Computed values

theta-phase CuAl2, (101)[010] symmetric tilt GB, Mn on Al site, substituting for Al 1.6 Å from the boundary plane, one solute atom per 0.92 nm² by r²SCAN (remark: not checked against measurements; a lower structure of the clean boundary exists) => impurity segregation energy with respect to a substitutional lattice site in bulk CuAl2 (negative if bound) -0.13 eV